Within HSE06, a pair made of N replacing O and Nb replacing Hf in monoclinic HfO<sub>2</sub> (remark: the host may rearrange around N_O–Nb_Hf(+4); the host may rearrange around N_O(+3)) is found to have a binding energy E<sub>b</sub> (N<sub>O</sub><sup>+3</sup> + Nb<sub>Hf</sub><sup>+1</sup> -> (N<sub>O</sub>-Nb<sub>Hf</sub>)<sup>+4</sup>, positive = bound) of -0.38 eV.